DFT results

r2SCAN run on V6Au (R-3) finished: wavelength (dip in reflectance) = 440 nm, reflectance (dip in reflectance) = 55 %